## H-passivated Si(111) surface with one H bonded to each top-layer Si, band of the torsion of CH3 bonded to N (mixed with the torsion of CH3 bonded to C; Hf-N stretch of N bonded to two C and Hf; one mode per cell) at the reacting site after the step Si-H* + Hf(NEtMe)4 → Si-Hf(NEtMe)3* + HNEtMe, 1.2 nm² cell
r²SCAN+rVV10 results
remark: the product may have lower forms
harmonic vibrational wavenumber ν̃: 310 cm-1
vibrational wavenumber in the harmonic approximation with hydrogen exchanged for deuterium: 261 cm-1